First-principles data

rhombohedral InAlO3 (space group R-3) was studied in r2SCAN meta-GGA, where its calculated smallest valence-to-conduction band separation at the same k-point equals 3.55 eV.
monoclinic Pr11Bi2V6O28(AsO4)5 (space group C2) was studied in r2SCAN meta-GGA, where its formation enthalpy equals -2.8 eV atom⁻¹.
orthorhombic Mg4(CN2)N2 (space group Pnma) was studied in HSE06 hybrid DFT, where its formation enthalpy equals -0.6 eV atom⁻¹.
Within r2SCAN meta-GGA, hexagonal Pa2Ni9P (space group P-6m2) (remark: the magnetic order is undecided) is found to have a largest local moment of 0.16 μB, a magnetisation μ0M of 0.06 T, a Fermi-level spin polarization magnitude of 26 % and an E(lowest non-FM order) − E(FM) of 1 meV per magnetic atom.
Hf3Pt2CuInGe2 (space group P3m1) was studied in r2SCAN meta-GGA, where its formation enthalpy equals -0.8 eV atom⁻¹.
tetragonal BaSrTiO4 (space group P4/nmm) was studied in HSE06 hybrid DFT, where its calculated smallest valence-to-conduction band separation at the same k-point equals 3.62 eV, its calculated band-gap energy (incl. SOC) equals 3.51 eV, its D_calc equals 5.57 g cm⁻³ and its energy above the lowest-energy combination of other phases equals 22 meV atom⁻¹.
Within r2SCAN meta-GGA, tetragonal Ba16O15(O2) (space group I4/mmm) is found to have a volume per atom of 21 Å³/atom.
monoclinic MnAl2O5(10-1) (space group C2/c) was studied in r2SCAN meta-GGA (remark: may be polar), where its surface energy γ equals 1.7 J/m^2.
The (110) surface of NiZn3 (space group Cm) (no spin) was studied in r2SCAN meta-GGA, where its surface energy γ equals 1.5 J/m^2.
cubic CaRh (space group Pm-3m) was studied in r2SCAN meta-GGA, where its formation enthalpy equals -0.3 eV atom⁻¹.
cubic Co2MoAl(110) (space group Fm-3m) was studied in r2SCAN meta-GGA, where its workfunction equals 4.8 eV.
orthorhombic Ag2UO4 (space group Cmce) was studied in r2SCAN meta-GGA, where its formation enthalpy equals -1.9 eV atom⁻¹.